First-principles data

DFT (r2SCAN) predicts that La2Rh3SnGe4 (P-4m2) has an interband imaginary permittivity ε″ at 0.5 eV of 54, an interband imaginary permittivity ε″ at 0.75 eV of 37, an interband imaginary permittivity ε″ at 1 eV of 26, an interband imaginary permittivity ε″ at 1.25 eV of 23, an interband imaginary permittivity ε″ at 1.5 eV of 20 and an interband imaginary permittivity ε″ at 2 eV of 17.

DFT (r2SCAN) gives NiPtSi2 (P4mm) an interband imaginary permittivity ε″ at 3 eV of 18 and an interband imaginary permittivity ε″ at 5 eV of 12.

DFT (r2SCAN) gives Nb2AlB6 (P6/mmm) an interband imaginary permittivity ε″ at 3 eV of 16 and an interband imaginary permittivity ε″ at 5 eV of 8.5.

DFT (r2SCAN) gives Fe5Si3 (Im-3m) an interband imaginary permittivity ε″ at 0.5 eV of 27, an interband imaginary permittivity ε″ at 0.75 eV of 16, an interband imaginary permittivity ε″ at 1 eV of 12, an interband imaginary permittivity ε″ at 1.25 eV of 13, an interband imaginary permittivity ε″ at 1.5 eV of 14 and an interband imaginary permittivity ε″ at 2 eV of 34.

DFT (r2SCAN) predicts that CaCu8Sb4 (I4/m) has an interband imaginary permittivity ε″ at 0.5 eV of 51, an interband imaginary permittivity ε″ at 0.75 eV of 25, an interband imaginary permittivity ε″ at 1 eV of 21, an interband imaginary permittivity ε″ at 1.25 eV of 18, an interband imaginary permittivity ε″ at 1.5 eV of 16 and an interband imaginary permittivity ε″ at 2 eV of 20.

DFT (r2SCAN) gives Mg3Zr2Pt2 (R-3m) an interband imaginary permittivity ε″ at 3 eV of 11 and an interband imaginary permittivity ε″ at 5 eV of 10.

DFT (r2SCAN) gives ZrCo2B2 (P21/m) an interband imaginary permittivity ε″ at 0.5 eV of 73, an interband imaginary permittivity ε″ at 0.75 eV of 43, an interband imaginary permittivity ε″ at 1 eV of 39, an interband imaginary permittivity ε″ at 1.25 eV of 33, an interband imaginary permittivity ε″ at 1.5 eV of 31 and an interband imaginary permittivity ε″ at 2 eV of 24.

DFT (r2SCAN) predicts that ScPd2Pt5 (I4/mmm) has an interband imaginary permittivity ε″ at 3 eV of 13 and an interband imaginary permittivity ε″ at 5 eV of 7.4.

DFT (r2SCAN) predicts that Ba2Sr3Al9 (R-3m) has an interband imaginary permittivity ε″ at 3 eV of 15 and an interband imaginary permittivity ε″ at 5 eV of 4.2.

DFT (r2SCAN) predicts that Hf3Rh4Al (P4/mmm) has an interband imaginary permittivity ε″ at 0.5 eV of 46, an interband imaginary permittivity ε″ at 0.75 eV of 36, an interband imaginary permittivity ε″ at 1 eV of 24, an interband imaginary permittivity ε″ at 1.25 eV of 20, an interband imaginary permittivity ε″ at 1.5 eV of 14 and an interband imaginary permittivity ε″ at 2 eV of 9.1.

DFT (r2SCAN) gives Zr3NiIr2Zn2Ga (Amm2) an interband imaginary permittivity ε″ at 0.5 eV of 125, an interband imaginary permittivity ε″ at 0.75 eV of 56, an interband imaginary permittivity ε″ at 1 eV of 29, an interband imaginary permittivity ε″ at 1.25 eV of 20, an interband imaginary permittivity ε″ at 1.5 eV of 22 and an interband imaginary permittivity ε″ at 2 eV of 23.

DFT (r2SCAN) gives Nb2RuPd6 (C2/m) an interband imaginary permittivity ε″ at 0.5 eV of 91, an interband imaginary permittivity ε″ at 0.75 eV of 58, an interband imaginary permittivity ε″ at 1 eV of 50, an interband imaginary permittivity ε″ at 1.25 eV of 45, an interband imaginary permittivity ε″ at 1.5 eV of 39 and an interband imaginary permittivity ε″ at 2 eV of 32.

DFT (r2SCAN) predicts that Y2HfZrAs4 (P2/m) has an interband imaginary permittivity ε″ at 0.5 eV of 11, an interband imaginary permittivity ε″ at 0.75 eV of 9.6, an interband imaginary permittivity ε″ at 1 eV of 7.6, an interband imaginary permittivity ε″ at 1.25 eV of 6.0, an interband imaginary permittivity ε″ at 1.5 eV of 6.2 and an interband imaginary permittivity ε″ at 2 eV of 7.9.

DFT (r2SCAN) gives Ni5CuGa4 (P4/mmm) an interband imaginary permittivity ε″ at 3 eV of 6.7 and an interband imaginary permittivity ε″ at 5 eV of 11.

DFT (r2SCAN) gives WPt2Cu (P4/mmm) an interband imaginary permittivity ε″ at 0.5 eV of 54, an interband imaginary permittivity ε″ at 0.75 eV of 47, an interband imaginary permittivity ε″ at 1 eV of 40, an interband imaginary permittivity ε″ at 1.25 eV of 37, an interband imaginary permittivity ε″ at 1.5 eV of 40 and an interband imaginary permittivity ε″ at 2 eV of 24.

DFT (r2SCAN) gives HfCuGe (Pnma) an interband imaginary permittivity ε″ at 0.5 eV of 37, an interband imaginary permittivity ε″ at 0.75 eV of 32, an interband imaginary permittivity ε″ at 1 eV of 27, an interband imaginary permittivity ε″ at 1.25 eV of 22, an interband imaginary permittivity ε″ at 1.5 eV of 19 and an interband imaginary permittivity ε″ at 2 eV of 19.

DFT (r2SCAN) gives BaPt2ZnSn (I-4m2) an interband imaginary permittivity ε″ at 3 eV of 9.9 and an interband imaginary permittivity ε″ at 5 eV of 5.0.

DFT (r2SCAN) gives LuScNi4 (F-43m) an interband imaginary permittivity ε″ at 3 eV of 11 and an interband imaginary permittivity ε″ at 5 eV of 8.3.

DFT (r2SCAN) predicts that LaSi10 (P63/mmc) has an interband imaginary permittivity ε″ at 3 eV of 27 and an interband imaginary permittivity ε″ at 5 eV of 8.9.

DFT (r2SCAN) gives Sr2Cu4GeP3 (P-4m2) an interband imaginary permittivity ε″ at 3 eV of 11 and an interband imaginary permittivity ε″ at 5 eV of 8.6.

DFT (r2SCAN) gives SrLaCu10 (Pmmm) an interband imaginary permittivity ε″ at 3 eV of 9.5 and an interband imaginary permittivity ε″ at 5 eV of 6.4.

r²SCAN+rVV10 gives Po2Se3 (C2/m) an interband imaginary permittivity ε″ at 0.5 eV of 48, an interband imaginary permittivity ε″ at 0.75 eV of 29, an interband imaginary permittivity ε″ at 1 eV of 22, an interband imaginary permittivity ε″ at 1.25 eV of 23, an interband imaginary permittivity ε″ at 1.5 eV of 36 and an interband imaginary permittivity ε″ at 2 eV of 46.

DFT (r2SCAN) predicts that Ti4TaN4 (I4/m) has an interband imaginary permittivity ε″ at 3 eV of 8.9 and an interband imaginary permittivity ε″ at 5 eV of 6.4.

DFT (r2SCAN) gives ZrRuPtZn (F-43m) an interband imaginary permittivity ε″ at 3 eV of 21 and an interband imaginary permittivity ε″ at 5 eV of 11.

DFT (r2SCAN) predicts that ScCu4Ag (F-43m) has an interband imaginary permittivity ε″ at 0.5 eV of 137, an interband imaginary permittivity ε″ at 0.75 eV of 40, an interband imaginary permittivity ε″ at 1 eV of 14, an interband imaginary permittivity ε″ at 1.25 eV of 12, an interband imaginary permittivity ε″ at 1.5 eV of 23 and an interband imaginary permittivity ε″ at 2 eV of 19.

DFT (r2SCAN) gives HfZrCTe (P-3m1) an interband imaginary permittivity ε″ at 0.5 eV of 42, an interband imaginary permittivity ε″ at 0.75 eV of 36, an interband imaginary permittivity ε″ at 1 eV of 29, an interband imaginary permittivity ε″ at 1.25 eV of 25, an interband imaginary permittivity ε″ at 1.5 eV of 21 and an interband imaginary permittivity ε″ at 2 eV of 13.

DFT (r2SCAN) gives AgIn4F12 (I4/mmm) an interband imaginary permittivity ε″ at 3 eV of 0.02 and an interband imaginary permittivity ε″ at 5 eV of 0.11.

DFT (r2SCAN) gives Au5Zn4Ga (P4/mmm) an interband imaginary permittivity ε″ at 0.5 eV of 95, an interband imaginary permittivity ε″ at 0.75 eV of 39, an interband imaginary permittivity ε″ at 1 eV of 21, an interband imaginary permittivity ε″ at 1.25 eV of 18, an interband imaginary permittivity ε″ at 1.5 eV of 19 and an interband imaginary permittivity ε″ at 2 eV of 18.

DFT (r2SCAN) predicts that Zr7Ru3 (P63mc) has an interband imaginary permittivity ε″ at 0.5 eV of 111, an interband imaginary permittivity ε″ at 0.75 eV of 77, an interband imaginary permittivity ε″ at 1 eV of 49, an interband imaginary permittivity ε″ at 1.25 eV of 35, an interband imaginary permittivity ε″ at 1.5 eV of 34 and an interband imaginary permittivity ε″ at 2 eV of 31.

DFT (r2SCAN) gives Mg2HfPd3 (Cmmm) an interband imaginary permittivity ε″ at 3 eV of 7.0 and an interband imaginary permittivity ε″ at 5 eV of 6.5.

DFT (r2SCAN) gives D024 HfPd3 an interband imaginary permittivity ε″ at 0.5 eV of 10, an interband imaginary permittivity ε″ at 0.75 eV of 8.4, an interband imaginary permittivity ε″ at 1 eV of 11, an interband imaginary permittivity ε″ at 1.25 eV of 16, an interband imaginary permittivity ε″ at 1.5 eV of 17 and an interband imaginary permittivity ε″ at 2 eV of 27.

DFT (r2SCAN) predicts that ZrPdCuAl (P6_3mc) has an interband imaginary permittivity ε″ at 0.5 eV of 42, an interband imaginary permittivity ε″ at 0.75 eV of 30, an interband imaginary permittivity ε″ at 1 eV of 25, an interband imaginary permittivity ε″ at 1.25 eV of 18, an interband imaginary permittivity ε″ at 1.5 eV of 13 and an interband imaginary permittivity ε″ at 2 eV of 15.